Within r2SCAN+rVV10, ordered GeSe0.75S0.25 (P-1) is found to have a single-crystal elastic constant C45 of 0.3 GPa, a single-crystal elastic constant C46 of 0.0 GPa and a single-crystal elastic constant C56 of -0.1 GPa. KGeSe3 (P-1) was studied in r2SCAN+rVV10, where its atomic volume equals 28.9 Å3/atom. Ir2PrB2 (Fddd) was studied in DFT-r2SCAN, where its ε1 at 633 nm equals 8.3 and its imaginary relative permittivity (2nk) at 633 nm equals 11. C4H6AgN3 (I-42d) was studied in r2SCAN+rVV10, where its mean net atomic charge of Ag from Bader analysis equals 0.56 e, its mean net atomic charge of C from Bader analysis equals 0.53 e, its mean net atomic charge of N from Bader analysis equals -0.97 e and its mean net atomic charge of H from Bader analysis equals 0.04 e. Within DFT-r2SCAN, ZnAu2Cu4 (I4/mmm) is found to have a CIE 1976 lightness of 87, an a* (CIELAB colour) of -1, a b* value of 11 and a C* of 11. Within DFT-r2SCAN, ZnPdNiCa2 (Imm2) is found to have a G of 29.6 GPa, a Young's modulus E of 77.3 GPa, a Poisson coefficient of 0.31, a volumetric mass density of 5.14 g cm⁻³, a bulk modulus of elasticity of 65.9 GPa and a universal anisotropy factor AU of 0.38. MnIBr4 (C2/c) was studied in r2SCAN+U+rVV10, where its bulk resistivity times mean free path along the axis where the product is largest equals 299 ×10⁻¹⁶ Ω m² and its degree of spin polarization of the current equals 100 %. KPrTiO4 (P4/nmm) was studied in DFT-r2SCAN, where its mean net atomic charge of K from Bader analysis equals 0.84 e, its mean net atomic charge of Pr from Bader analysis equals 2.18 e, its mean net atomic charge of Ti from Bader analysis equals 2.27 e and its mean net atomic charge of O from Bader analysis equals -1.32 e. Within r2SCAN+U, Ti2CrNaO6 (C2/c) is found to have a Cr NQCC (absolute value) of 2.54 MHz, a highest NQR transition frequency for Cr of 1.37 MHz, a Vzz(Ti) of 3.04 ×10²¹ V/m², an electric field gradient asymmetry η at the titanium nucleus of 0.73, a Ti NQCC (absolute value) of 18.2 MHz and a highest NQR transition frequency for Ti of 3.67 MHz. Within DFT-r2SCAN, Er2TbCeN4 (P2/m) is found to have a heat of formation of -1.93 eV atom⁻¹. Within r2SCAN+U, LaCuFeO6 (P1) is found to have a G of 28.2 GPa, a Young's modulus E of 74.8 GPa, a Poisson coefficient of 0.33, a volumetric mass density of 4.72 g cm⁻³, a bulk modulus of elasticity of 66.6 GPa and a universal anisotropy factor AU of 0.97. Within DFT-r2SCAN, Cu9Mn3La2As7 (P-6) is found to have an αs (opaque sample) of 50 %, a luminous transmittance T_lum for a 10 nm thin film of 19 %, a hyperbolic bandwidth of 0.00 eV and a ⟨ε2^inter⟩ (800–2500 nm) of 15. Ruddlesden-Popper Ba2ZrO4 (I4/mmm) was studied in DFT-r2SCAN, where its me* in the ab plane equals 0.38 m_0. ZnCo2Ti (Fm-3m) was studied in DFT-r2SCAN, where its Im ε_inter at ħω = 0.5 eV equals 47, its Im ε_inter at ħω = 0.75 eV equals 28, its Im ε_inter at ħω = 1 eV equals 28, its Im ε_inter at ħω = 1.25 eV equals 25, its Im ε_inter at ħω = 1.5 eV equals 26 and its Im ε_inter at ħω = 2 eV equals 21. Within r2SCAN+rVV10, In2Eu5Sb6 (Pbam) is found to have a Sb 5s electron count per atom (filled states) of 1.5, a barycentre of the filled part of the Sb 5s band referenced to the Fermi energy of -9.43 eV, a Sb 5p electron count per atom (filled states) of 3.6 and a barycentre of the filled part of the Sb 5p band referenced to the Fermi energy of -2.49 eV. Within DFT-r2SCAN, ordered Ta0.5Nb0.5Co3 (Pmm2) is found to have a Fermi-level density of states g(EF) in the presence of SOC of 0.73 per eV per atom and a cohesive energy with SOC of 5.25 eV atom⁻¹. NaNbOCl4 (C2) was studied in r2SCAN+rVV10 shifted to the HSE06 gap, where its long-wavelength index of refraction equals 1.97, its ε∞ equals 3.90, its refractive index at 589 nm equals 2.06, its long-wavelength birefringence equals 0.127, its 589 nm birefringence equals 0.172 and its Abbe no. equals 14. MoAg2CsCl8 (P-1) was studied in r2SCAN+U+rVV10, where its dNN(Mo–Cl) equals 2.36 Å, its dNN(Ag–Cl) equals 2.51 Å and its dNN(Cs–Cl) equals 3.37 Å. Within r2SCAN+rVV10, C8H12N6O4 (P21/c) is found to have a dNN(H–N) of 1.02 Å, a dNN(H–O) of 1.05 Å, a dNN(C–H) of 1.08 Å, a dNN(C–O) of 1.22 Å and a dNN(C–N) of 1.32 Å. Zr3Ni (Cmcm) was studied in DFT-r2SCAN, where its heat of formation equals -0.22 eV atom⁻¹. AmFr5O6 (C2/m) was studied in DFT-HSE06, where its calculated bandgap equals 1.82 eV. Within DFT-r2SCAN, FeB2 (Pmmn) is found to have an unscreened Drude plasma energy of 2.24 eV, a minimum Drude plasma frequency over polarization directions of 1.77 eV, an energy of the lowest plasmon mode of 10.03 eV, an αs (opaque sample) of 53 %, a luminous transmittance T_lum for a 10 nm thin film of 31 % and a hyperbolic bandwidth of 0.00 eV. Within DFT-r2SCAN, In5Zn2Ti4 (P2/m) is found to have a Vzz(Zn) of -2.05 ×10²¹ V/m², an electric field gradient asymmetry η at the zinc nucleus of 0.39, a Zn NQCC (absolute value) of 6.05 MHz and a highest NQR transition frequency for Zn of 1.76 MHz. Within DFT-r2SCAN, Zn5Cu2Hf (Immm) is found to have a heat of formation of -0.13 eV atom⁻¹. In4RuSr (Cmcm) was studied in DFT-r2SCAN, where its mean net atomic charge of Sr from Bader analysis equals 1.34 e, its mean net atomic charge of Ru from Bader analysis equals -0.99 e and its mean net atomic charge of In from Bader analysis equals -0.09 e. Rb3PbNi2F9 (P-3m1) was studied in r2SCAN+U, where its AFM–PM transition temperature TN equals 59 K, its T_ord (mean field) equals 106 K, its paramagnetic Curie–Weiss temperature equals -106 K, its magnon band width equals 27 meV, its maximum spin-wave velocity equals 10 km s⁻¹ and its minimum spin-wave velocity equals 7.3 km s⁻¹. Within DFT-r2SCAN, Y2Rh4GaSi3 (P-4m2) is found to have a Vzz(Y) of 3.79 ×10²¹ V/m², an electric field gradient asymmetry η at the yttrium nucleus of 0.07, a Vzz(Ga) of -3.00 ×10²¹ V/m², an electric field gradient asymmetry η at the gallium nucleus of 0.00, a Ga NQCC (absolute value) of 12.4 MHz and a highest NQR transition frequency for Ga of 6.21 MHz. Within DFT-r2SCAN, double hexagonal close-packed Ce (P63/mmc) is found to have a Ce 5d electron count per atom (filled states) of 2.5, a barycentre of the filled part of the Ce 5d band referenced to the Fermi energy of -1.34 eV, a Ce 4f electron count per atom (filled states) of 1.1 and a barycentre of the filled part of the Ce 4f band referenced to the Fermi energy of -0.58 eV. Within r2SCAN+U, Ti2AlO5 (Cmcm) is found to have a valence band effective density of states Nv at room temperature of 7.8e+19 cm⁻³ and a separation of the two highest valence bands in the VBM spin channel of 0.50 eV. Within DFT-r2SCAN, MgTlLiF6 (P42nm) is found to have a heat of formation of -2.87 eV atom⁻¹. CdCu2SiTe2S2 (Fmm2) was studied in DFT-r2SCAN, where its Vzz(Cu) equals 1.68 ×10²¹ V/m², its electric field gradient asymmetry η at the copper nucleus equals 0.47, its Cu NQCC (absolute value) equals 8.93 MHz, its highest NQR transition frequency for Cu equals 4.62 MHz, its Vzz(Cd) equals 6.44 ×10²¹ V/m² and its electric field gradient asymmetry η at the cadmium nucleus equals 0.82. CsRbP3 (Fmmm) was studied in r2SCAN+rVV10, where its Rb NQCC (absolute value) equals 12.6 MHz and its highest NQR transition frequency for Rb equals 6.38 MHz.